Computed values

Formula, Symmetry, Case, Functional, Remark, Result
a-SiO2 with 4.1 surface OH sites per nm², -, "band of the skeletal bend at N bonded to two C and Hf (mixed with the skeletal bend at Hf bonded to two N and two O; 2 modes per cell) at the reacting site after the step O-H* + O-Hf(NEtMe)3* → (O)2Hf(NEtMe)2* + HNEtMe (earlier: Hf(NEtMe)4 binds at O-H and loses NEtMe as HNEtMe), 1.5 nm² surface cell", DFT-PBEsol, "not checked against measurements; one small patch, and a learned potential made the glass; the product may have lower forms; rough, from few k-points", "infrared intensity (per cell, summed over both in-plane directions) 27 km/mol"
InGaZnO4, P2/m, "interstitial N, with its cations ordered, in its lowest form at each charge", DD-r2SCAN, the supercell may bias an open shell's anisotropy; not checked against measurements, "lowest principal value of the elastic dipole (positive if it expands the crystal) (charge +2, Fermi level at the valence band top) 7.1 eV; middle principal value of the elastic dipole (positive if it expands the crystal) (charge +2, Fermi level at the valence band top) 19.2 eV; highest principal value of the elastic dipole (positive if it expands the crystal) (charge +2, Fermi level at the valence band top) 27.1 eV"
amorphous HfO2 with 6.7 F per nm², -, "reaction Hf* + 4 F* + 2 C2H6(g) → Hf vacancy + HfF2(C2H5)2(g) + 2 HF(g) at a top Hf atom (originally bonded to 5 F and 1 O), 1.19 nm² cell", HSE06-D3(BJ)//r2SCAN+rVV10, "r2SCAN+rVV10 missed its lab check on which materials etch; one patch of a glass that a learned potential made; the surface is metastable, as it has a lower form", overall reaction energy per atom removed 8.60 eV
the reaction cyclo[CCH(O)CH2CH2CCHCHCH]* + O* → cyclo[C(O)CCHCHCHCCH2CH2]* + OH* on Rh(211), -, -, optB88-vdW//rev-vdW-DF2, not checked against measurements, reaction energy (each species adsorbed separately) -0.33 eV
(110) surface of molybdenum with a 2×1 superstructure of oxygen in threefold hollows at half-monolayer coverage, -, "surface Mo atom (bonded to O and 10 Mo, and to O of the adsorbate; 1.1 Å below the adsorbate-free surface's top heavy atom) beside intact adsorbed BuOH, at a coverage of 0.89/nm²", r2SCAN+rVV10, -, bond length Mo-O 2.05 Å; shortest bond length Mo-Mo 2.59 Å; longest bond length Mo-Mo 3.19 Å; bond length Mo-O (to the adsorbate) 2.36 Å
"lone Pt ad-atom directly on TiN(100), with no layer in between", -, unreacted adsorbed state, DFT-PBEsol, the same calculation in r2SCAN+rVV10 missed its lab check; the program warned about an electronic state, binding energy against the free atom (positive if bound) 4.32 eV
the reaction Ru(chd)(CO)3* → Ru(chd)(CO)2* + CO* on Ru(0001) precovered with 1.3 chd per nm², -, "1.59 nm² cell, chd: 1,3-cyclohexadiene", optB88-vdW//rev-vdW-DF2, the same calculation in rev-vdW-DF2 missed its lab check on clean surfaces' barriers; the search may have missed a lower arrangement of the layer, "activation barrier from the adsorbed reactant 0.23 eV; energy of the transition state relative to the gas-phase reactant -3.22 eV; energy of the transition state less that on the clean surface, both relative to the gas 0.12 eV"
amorphous Ga-Zn mixed oxide with a molar Ga-to-Zn ratio of 5:1, -, "Ga atom (bonded to 4 O at 1.79 to 1.98 Å), defect-free quenched configuration #1", HSE06 on r2SCAN geometries, such values missed their lab check; a learned potential made the glass, quadrupole coupling C_Q of ⁷¹Ga 27.9 MHz
clean W(100), -, "one impact of a neutral 15 eV He atom, target at 0 K, bombarded at normal incidence, line of incidence 1.63 Å from W in the surface plane and 1.06 Å from W 1.5 Å beneath it, depth zero at the highest host atom, negative on the vacuum side", r2SCAN molecular dynamics, "one trajectory, not a mean", kinetic energy of the projectile (at 0.5 fs) 14.95 eV; kinetic energy of the projectile (at 2.9 fs) 14.83 eV; kinetic energy of the projectile (at 5.3 fs) 14.53 eV; kinetic energy of the projectile (at 7.8 fs) 13.83 eV; kinetic energy of the projectile (at 10.4 fs) 12.30 eV; kinetic energy of the projectile (at 13.2 fs) 10.35 eV
layer of adsorbed CO on N-terminated ε-TaN(10-11), -, supercell area of 1.12 nm², RPBE//rev-vdW-DF2, not checked against measurements, mean adsorption energy per adsorbate (negative if bound) (0.9 per nm²) -1.22 eV; mean adsorption energy per adsorbate (negative if bound) (3.6 per nm²) -1.42 eV; mean adsorption energy per adsorbate (negative if bound) (5.4 per nm²) -1.15 eV; mean adsorption energy per adsorbate (negative if bound) (7.1 per nm²) -0.98 eV; mean adsorption energy per adsorbate (negative if bound) (8.9 per nm²) -0.80 eV; mean adsorption energy per adsorbate (negative if bound) (10.7 per nm²) -0.64 eV